Simulation summary

According to r2SCAN meta-GGA, an additional F atom in a-TiSi (in one cell, at the highest saddle of the easiest endless path, with nearby atoms Ti 2.10, Ti 2.12, Ti 2.19, Si 2.28 Å away) (remark: a learned potential made the glass) has a Bader charge of F of -0.89 e, a rough partial volume of F of 11.3 Å³ and a largest displacement of a host atom (one of Si) of 0.80 Å.
At the r2SCAN on r2SCAN+rVV10 geometries level, an F atom (bonded to Ta, and to Ru of the surface; one of 3 alike) of intact adsorbed TaF5 on bare Ru(0001) surface (areal coverage of 0.99 per square nanometer) shows a Bader charge of F (ground state) of -0.68 e, a Bader charge of F (with the core hole, counting its charge) of -0.03 e, an adsorbate's gain of Bader electrons with the core hole (which overstates the charge transfer) of 0.53 and a range of the initial-state F 1s shifts over the like atoms (highest less lowest) of 0.34 eV.
At the r2SCAN meta-GGA level, the V_O–F_O complex in m-ZrO2 (charge +1, on the O site with 4 Zr at 2.15 to 2.27 Å and the O site with 3 Zr at 2.05 to 2.16 Å, atom: F with 3 Zr at 2.17 to 2.30 Å and 6 O at 2.50 to 2.80 Å, part of the defect) shows a Bader charge of F (ground state) of -0.81 e.
According to r2SCAN meta-GGA, one F atom captured by the Al monovacancy in OsAl (space group Pm-3m) (F coordinated by 2 Al, one Os displaced from its lattice site onto the Al sublattice) has a Bader charge of F of -0.92 e and a Bader volume of F of 10.2 Å³.
At the r2SCAN on r2SCAN+rVV10 geometries level, an F atom (bonded to Ti of the surface; one of 3 alike) of reacted ClF3 (split into Cl (on Ti) and 3 × F (on Ti)) on clean C54-TiSi2(001) (areal coverage of 0.64 per square nanometer) (remark: the thin slab distorts; the surface is metastable, as it has a lower form; other products may be lower) shows a Bader charge of F (ground state) of -0.66 e, a Bader charge of F (with the core hole, counting its charge) of 0.00 e and an adsorbate's gain of Bader electrons with the core hole (which overstates the charge transfer) of 0.38.
According to r2SCAN on r2SCAN+rVV10 geometries, an F atom (in F4Mo; bonded to Mo; one of 3 alike) of reacted MoF6 (split into F4Mo (on Co and Si) and 2 × F (on Si)) on bare CoSi2(111), ending in a Si-Co-Si trilayer (coverage 0.91 per nm²) (remark: other products may be lower) has a Bader charge of F (ground state) of -0.58 e, a Bader charge of F (with the core hole, counting its charge) of 0.02 e, an adsorbate's gain of Bader electrons with the core hole (which overstates the charge transfer) of 0.80 and a range of the initial-state F 1s shifts over the like atoms (highest less lowest) of 0.19 eV.
According to r2SCAN on r2SCAN+rVV10 geometries, an F atom (bonded to Ir of the surface) of adsorbed atomic F on bare Ir(111) surface (areal coverage of 0.98 per square nanometer) has a Bader charge of F (ground state) of -0.58 e, a Bader charge of F (with the core hole, counting its charge) of 0.00 e and an adsorbate's gain of Bader electrons with the core hole (which overstates the charge transfer) of 0.42.
At the r2SCAN on r2SCAN+rVV10 geometries level, an F atom (bonded to Ge of the surface; F-surface Ge 1.76 Å) of reacted XeF2 (split into Xe (with no bond to the surface) and 2 × F (on Ge)) on clean Ge(100)-p(2×2) with buckled dimers (areal coverage of 0.78 per square nanometer) (remark: other products may be lower) shows a Bader charge of F (ground state) of -0.72 e, a Bader charge of F (with the core hole, counting its charge) of 0.00 e and an adsorbate's gain of Bader electrons with the core hole (which overstates the charge transfer) of 0.26.
According to r2SCAN on r2SCAN+rVV10 geometries, an F atom (in F4P; bonded to P; F-P 1.55 Å; one of 2 alike) of reacted PF5 (split into F4HOP (with OH from the slab, with no bond to the surface) and F (on Si)) on α-cristobalite SiO2(101) slab with single (Q3) silanols at a coverage of 4.9 nm⁻² (areal coverage of 0.61 per square nanometer) (remark: other products may be lower) has a Bader charge of F (ground state) of -0.78 e, a Bader charge of F (with the core hole, counting its charge) of 0.02 e, an adsorbate's gain of Bader electrons with the core hole (which overstates the charge transfer) of 0.13 and a range of the initial-state F 1s shifts over the like atoms (highest less lowest) of 0.05 eV.
At the r2SCAN on r2SCAN+rVV10 geometries level, an F atom (bonded to C; one of 3 alike) of intact adsorbed CF3COOH on bare, unpassivated (110) RuAl (areal coverage of 1.00 per square nanometer) shows a Bader charge of F (ground state) of -0.67 e, a Bader charge of F (with the core hole, counting its charge) of 0.04 e, an adsorbate's gain of Bader electrons with the core hole (which overstates the charge transfer) of 0.42 and a range of the initial-state F 1s shifts over the like atoms (highest less lowest) of 0.07 eV.
At the r2SCAN on r2SCAN+rVV10 geometries level, an F atom (bonded to C, and to Hf of the surface) of intact adsorbed CHF3 on a-HfO2 (6.7 OH/nm²) (areal coverage of 0.84 per square nanometer) (remark: one small patch, and a learned potential made the glass) shows a Bader charge of F (ground state) of -0.68 e, a Bader charge of F (with the core hole, counting its charge) of 0.05 e and an adsorbate's gain of Bader electrons with the core hole (which overstates the charge transfer) of 0.09.
At the r2SCAN on r2SCAN+rVV10 geometries level, an F atom (bonded to W; F-W 1.82 Å; one of 2 alike) of intact adsorbed WF6 on bare AlN(10-10) (coverage 1.08 per nm²) (remark: partly dissociated, with a bond stretched by over 18%; at best metastable, as a reacted form is lower; less sure, as electrons probably drifted into a level that the hole pulls down) shows a Bader charge of F (with the core hole, counting its charge) of 0.06 e and an adsorbate's gain of Bader electrons with the core hole (which overstates the charge transfer) of 0.39.